First-principles data

With HSE06-D3(BJ) on r2SCAN+rVV10 geometries, we obtain for a vertical heterostructure of one PtS2 monolayer on one polar α-In2Se3-type Al2Te3 monolayer (2×2 on √3×√3 R30°, polar layer lattice-matched by strain and polarized away from PtS2, contact on its octahedral side) (remark: not checked against measurements) a voltage of the top-side vacuum with respect to the bottom-side vacuum of -1.540 V.